Calculated properties

crystal, symmetry, functional, reflectance trough wavelength [nm], reflectance at the dip minimum [%]
Zn3Al2, R-3m, DFT (r2SCAN), 670, 83
cubic NbC, -, DFT (r2SCAN), 450, 33
Sc2HfZrAs4, P2/m, DFT (r2SCAN), 720, 33
Ag2ScSb, P4/mmm, DFT (r2SCAN), 430, 46
Ta2CSe2, P-3m1, r2SCAN+rVV10, 490, 31
CsCl-type YTl, Pm-3m, DFT (r2SCAN), 740, 59
B2 ZnMn, -, DFT (r2SCAN), 470, 31
HfZr3, Imm2, DFT (r2SCAN), 740, 59
Sn2Ti4CN, P-3m1, DFT (r2SCAN), 390, 42
Pt4ZrSc3, I4/mmm, DFT (r2SCAN), 450, 15
Y4PtTeS2, P2/m, DFT (r2SCAN), 540, 25
Bi2FeGd6, P-62m, r2SCAN+rVV10, 490, 38